DFT results

Crystal & Space group & Theory & Remark & ΔH_mix relative to In5P2Sb3 (Imm2) and Al5P2Sb3 (Imm2) [meV atom⁻¹] \\
\hline
In4AlP2Sb3 & Cm & HSE06 & doubtful: it includes the strain energy of another functional's geometry & 13.18 \\